DFT results

According to PBEsol + spin-orbit coupling + Landauer transport, the Σ85 (11 7 0)[001] symmetric tilt grain boundary in bcc W (remark: the same calculation in r2SCAN missed its lab check) has a resistance–area product (RA) of 1.38 fΩ m², a R̄ of 51.7 % and a ballistic Landauer conductance per unit area of 0.3756 ×10¹⁵ S/m².